Simulation summary

Crystal, Symmetry, Theory, Average volume per atom [Å³ per atom]
La2S2HF, "P-6m2, #187", rSCAN, 18.8